Simulation summary

At the r²SCAN on HSE06 geometries level, a vanadium-on-Si substitution neighboring a P-on-Si substitution in 4H-SiC [P6₃mc, #186] (4H polytype, charge +1, spin 1/2, on the quasi-cubic site of Si and the quasi-cubic site of Si, about C1 symmetry, nucleus: C with 3 Si at 1.87 to 1.88 Å and 1 V at 1.98 Å, 1.98 Å from the atom with the most spin) (remark: in a test radical the isotropic part was over 25% off the all-electron value) shows a ¹³C Fermi contact term a of -16.6 MHz and an anisotropic ¹³C HFC A_aniso (A∥ = A_iso + 2A_aniso) of 0.93 MHz. At the r²SCAN on HSE06 geometries level, Be on C's site next to Be on C's site in C [Fd-3m] (charge 0, spin 1, about C3v symmetry, nucleus: C with 3 C at 1.51 to 1.52 Å and 1 Be at 1.77 Å, with the most spin, mean of 3 alike) (remark: in a test radical the isotropic part was over 25% off the all-electron value) shows a ¹³C Fermi contact term a of 43.3 MHz and an anisotropic ¹³C HFC A_aniso (A∥ = A_iso + 2A_aniso) of 15.8 MHz.